Simulation summary

At the HSE06 level, O interstitial near the amorphous Al2O3/amorphous SiO2 interface (z = 5.5 Å into a-Al2O3 (z = 0 at interface 2), nearest bonded atoms 1 O at q = +2 and 2 Al at q = -2) (remark: one site in one model; includes a wider rearrangement of the stack; not converged with the cell's size; an unsure charge correction; this method missed its lab check) shows a Hubbard U of the defect level, U_eff, with q = +1 as the middle charge state of 1.31 eV. According to r2SCAN on HSE06 geometries, the vacancy-hafnium pair (VN–HfAl) in aluminium nitride (charge 0, spin 1, about Cs symmetry, nucleus: N with 4 Al at 1.87 to 1.91 Å, 3.57 Å from the atom with the most spin, mean of 2 alike) has an e²Qq/h (¹⁴N) of -0.16 MHz and a ∫(ρ↑ − ρ↓) dV over the atom's Voronoi cell of 0.061 electrons. At the RPBE level, manganese substituted for silicon at the (103)[010] symmetrical tilt grain boundary in C11b-structured MoSi2 (one solute per 0.99 nm² of boundary area) (remark: not checked against measurements) shows a solute binding energy at the most stable site relative to a substitutional site in bulk MoSi2, negative if bound of -1.39 eV. According to HSE06 on r2SCAN geometries, a Zn atom (bonded to 4 O; 3.61 Å from the defect) at interstitial H (charge -1; as H on metal; nearest metals Ga at 1.6 Å, Zn at 1.9 Å, Zn at 3.1 Å, In at 3.2 Å and In at 3.3 Å) in amorphous multicomponent oxide with In, Ga and Zn cations in a mole ratio of 2:1:3 (remark: such values missed their lab check; a learned potential made the glass; usually not the lowest form at this charge; includes a lasting rearrangement of the glass) has a ⁶⁷Zn NMR quadrupolar coupling parameter C_Q of 18.8 MHz. According to r2SCAN, the silicon-aluminum pair (SiGe–AlGe) in α-quartz germanium(IV) oxide (charge -1, C1 symmetry, local vibrational mode: the 6th highest of 11, in a phonon gap) (remark: its lab check passed, but had no case like this; may lie within the host's longitudinal optical band) has a harmonic frequency ω of 645 cm-1 and a harmonic wavenumber for ²⁸Si → ³⁰Si isotopic substitution at the Si atom of the defect of 640 cm-1. According to ωB97M-V/SMD//B3LYP-D4 with no outer waters, the monocation [Ce(C2O4)(OH)(H2O)5]⁺ in water solution (square antiprismatic, singlet, ligand bound by 2 carboxyl O; ligand, in any protonation state: oxalate) has an IAO charge on Ce of 1.42 e, a q_IAO(oxalate) of -1.20 e, an average intrinsic atomic orbital (IAO) charge per coordinated water molecule of 0.20 e, a hydroxide ligand IAO charge of -0.20 e and an intrinsic atomic orbital (IAO) charge of the most positive hydrogen of 0.435 e. According to r2SCAN+rVV10, a single Co adatom on Ir(111) under 3% of biaxial tension has a distance to the closest Ir atom at the energetically most favorable site of 2.41 Å, an adatom z coordinate at its ground-state site, with the clean surface's topmost atom at z = 0 of 1.67 Å, a Bader charge at the most stable site of 0.47 e, a magnitude of the Hirshfeld atomic spin population N↑ − N↓ of the adatom at the minimum-energy site of 2.30 μ_B and a hcp-hollow energy minus fcc-hollow energy of -0.122 eV. At the rev-vdW-DF2 on r2SCAN+rVV10 geometries level, one Ne atom in Ga2O3 with an amorphous structure (at one cell's bottleneck, in a ring of 4 Ga and 4 O atoms, centred 2.03 Å from the nearest atom of the undisturbed glass, closest contact Ne to O 2.20 Å) (remark: not checked against measurements; a learned potential made the glass) shows an energy barrier for permeation from the gas phase to the highest saddle point on the most favourable path through the glass of 2.38 eV and a migration energy Em (deepest site to the peak of the lowest-barrier path across the glass) of 1.84 eV.